Calculated properties

formula, symmetry, system, method, remark, result
oxygen diffusion from below toward the W(100) surface, -, "from the preferred subsurface site in the top 2.15 Å to the preferred adsorption site, at 1.2 O atoms per nm²", RPBE on rescaled rev-vdW-DF2 geometries, the same calculation in rev-vdW-DF2 missed its lab check, overall ΔE‡ (no ZPE correction) 0.57 eV
substrate-free (0001) slab of 4 cation planes cut from hexagonal La2O3 (space group P-3m1), -, "indexed on a 3.9 × 3.9 × 6.1 Å cell, 2×2 supercell, 1 O per face each replaced by 2 F, per 53 Å² cell", r²SCAN+rVV10, not checked against measurements; it may have no barrier to the lower form; only metastable; the k-mesh can miss a band edge, "electron affinity χ referenced to the bulk CBM on the side with the higher vacuum level 1.50 eV; electron affinity (EA) based on the bulk conduction band edge, on the side where the vacuum level is lower 1.43 eV"
diamond cubic Si, "Fd-3m, no. 227", "C_{Si}–Cr_{i} center, overall spin moment 5 μB when the defect charge is +1, 4 μB when it is 0, metastable arrangement when it is 0", HISS, the pair isn't bound at some charges; a lower electronic state isn't ruled out; such values missed their lab check, "Franck–Condon energy EFC in final charge state +1, from the ground-state geometry of initial charge state 0 0.05 eV; Huang–Rhys factor in charge state +1, starting from the geometry of charge state 0 2.0; effective phonon energy at charge +1, +1/0 configuration coordinate 26 meV; Franck–Condon energy EFC in final charge state 0, from the ground-state geometry of initial charge state +1 0.03 eV; Huang–Rhys factor in charge state 0, starting from the geometry of charge state +1 1.5; effective phonon energy at charge 0, +1/0 configuration coordinate 21 meV"
"indium gallium oxide (amorphous, 1 In per 1 Ga)", -, "In atom (bonded to 6 O at 2.01 to 2.56 Å), quenched structure 7, no defects", r²SCAN with semicore states, "such values missed their lab check, which had only other elements; a learned potential made the glass", C_Q (e²qQ/h) of ¹¹⁵In -519 MHz
amorphous indium gallium zinc oxide with an atomic ratio of In:Ga:Zn = 5:1:6, -, "O atom (bonded to 1 In and 2 Zn; to 1 In and 3 Zn without the defect; 2.52 Å from the defect) at an O vacancy (charge +2; the missing O was bonded to 2 In and 1 Ga; nearest metals Ga at 1.8 Å, In at 2.4 Å, In at 2.6 Å, Zn at 3.2 Å and In at 3.5 Å)", DFT (r2SCAN), "such values missed their lab check; a learned potential made the glass; the sign means little, as η is near 1", C_Q(¹⁷O) 4.93 MHz; EFG asymmetry parameter η 0.93
clean β-Si3N4(0001) slab, -, "C atom (bonded to H, 2 C and Hf) of intact adsorbed HfCp(NMe2)3, surface coverage 0.67 nm⁻²", r²SCAN+rVV10, "the surface is metastable, as it has a lower form; partly dissociated, with a bond stretched by over 18%; at best metastable, as a reacted form is lower", bonded C–H distance 1.08 Å; smallest bonded C–C distance 1.38 Å; upper end of the C–C bond-length range 1.48 Å; bonded C–Hf distance 2.59 Å; height z (z = 0 at the top heavy atom of the adsorbate-free surface) 2.4 Å
"Sb-doped InGaZnO4 (R3m, 11.1% of Ga sites substituted, 1.4×10²¹ cm⁻³)", -, "Ga and Zn ordered into separate layers, periodic C1h impurity centers in the neutral charge state, lattice vectors from r2SCAN before doping, SOC off", LAK on r²SCAN geometries, not checked against measurements, calculated host Eg without dopants 1.981 eV
second transition state in the aqueous cleavage of the Si-H bond of Si(SiH3)F2-H (a cluster model of silicon) by acid hydrolysis with H3O⁺, -, "3 further explicit waters, etchant at 1 mol/L, associative path; at this point: H transfer", ωB97M-V/SMD//B3LYP-D4, -, Wiberg bond order between the central Si and the leaving H 0.87; IAO atomic charge at the Si centre 1.31 e; intrinsic atomic orbital (IAO) charge of the departing hydrogen -0.20 e
"free-standing wz-ZnO(0001) (bulk space group P6_3mc, thickness of 7 cation layers)", -, "2×2 cell, with 2 × (OH⁻ added on the positive face and H⁺ added on the negative face), doped with 2 N for O and 1 O vacancy per 36 Å² cell, dopants in the middle layers", PBEsol on r²SCAN+rVV10 geometries, "not checked against measurements; unsure, as the film's gap is nearly or fully closed in r2SCAN+rVV10; sensitive to the arrangement of H; its sign can depend on which middle layer the dopants took", change in the vacuum level difference across the slab relative to the undoped slab (positively polarised face minus negatively polarised face) 0.06 eV
β-PbF2(111), -, "reaction Pb* + PMe3(g) → Pb(PMe3)* at a top Pb atom (originally bonded to 7 F), 1.35 nm² cell", r²SCAN+rVV10, not checked against measurements, ΔE of ligand uptake -0.69 eV
polar o-Hf0.75Zr0.25O2 with 3.12% of the cations replaced by Ba and 1.56% of the O sites left vacant as compensation, -, "stress-free, one Hf23Zr8BaO63 SQS, homogeneous ferroelectric reversal along the tetragonal-mediated path", DFT (r2SCAN), the same calculation in r2SCAN+rVV10 missed its lab check; real films switch at far lower fields, "intrinsic coercive field for forward switching, from the steepest slope of the energy path 13.5 MV/cm; backward intrinsic coercive field (maximum-slope estimate from the switching path) 7.8 MV/cm"
diamond (C), -, "Si_{C}–Va_{C} center, charge +1, spin 1/2, about C2h symmetry, nucleus: C with 3 C at 1.52 to 1.54 Å and 1 Si at 1.98 Å, with the most spin, mean of 2 alike", r²SCAN on HSE06 geometries, -, net unpaired spin inside the atomic Voronoi polyhedron 0.174 electrons